Simulation summary

At the MACE-MPA-0 (machine-learned potential) level, CuAu-ordered GaSb0.5As0.5 shows a highest zone-centre vibration of the computed cell of 226.1 cm⁻¹ and an energy of mixing from GaAs and GaSb in the F-43m structure of 24.44 meV/atom.

At the r²SCAN level, N(O) (site 4 of 4) in zinc metasilicate (ZnSiO3) [Imm2] (doped with 8.33% nitrogen) shows a net spin moment of the cell of 1 μB and a largest spin moment on one atom of 0.536 μB.